| crystal | system | method | remark | s-projected atomic spin population (PAW sphere) [electrons] | p-electron spin moment of the atom within its PAW sphere [electrons] | l = 2 spin population in the atom's PAW augmentation sphere [electrons] |
|---|---|---|---|---|---|---|
| low-density amorphous InGaZnO4 (4.75 g/cm³) | In atom (neighbours O at 2.03, 2.12, 2.13 and 2.29 Å; H at 1.88 Å; nearest metal In at 3.10 Å; 1.88 Å from the defect) at an O vacancy holding one H (charge 0; as H on metal; the missing O was bonded to 3 In; nearest metals In at 2.3 Å, In at 2.3 Å, In at 3.0 Å, Zn at 3.2 Å and Ga at 3.2 Å) | DFT (r2SCAN) | a learned potential made the glass; this form is never the stable one in HSE06 | -0.001 | 0.000 | 0.001 |